Computed values

PBEsol ΔSCF on r²SCAN+rVV10 geometries gives a C atom (bonded to 3 H and Zn) of intact adsorbed ZnMe2 on clean NiSi(010) surface (indexed in Pnma with b as the shortest axis) (coverage 0.89 per nm²) (remark: not checked against measurements; the thin slab distorts; the surface is metastable, as it has a lower form; at best metastable, as a reacted form is lower) a core-level C 1s binding-energy shift (relative to C bonded to 3 H and Zn in gaseous ZnMe2, after adding the adsorbate-free surface's work function) of -2.08 eV. HISS gives Si_Ga + H near the interface of amorphous HfO₂ on amorphous InGaZnO₄ (2.8 Å into the amorphous InGaZnO4 from interface 1) (remark: one site in one model; shallow levels aren't counted; includes a wider rearrangement of the stack) a q for E_VBM ≤ EF ≤ E_CBM in a-InGaZnO₄ of 2 e.